DFT results

1. YSc2In3Te6 (space group C2/m): DFT-PBEsol VRH shear modulus G 23.42 GPa, E_Hill 57.60 GPa, Poisson's ratio (Hill) 0.230, longitudinal wave velocity of the polycrystalline aggregate 3.353 km s⁻¹, polycrystalline transverse sound velocity 1.987 km s⁻¹, elastic-constant Debye temperature TD 210.7 K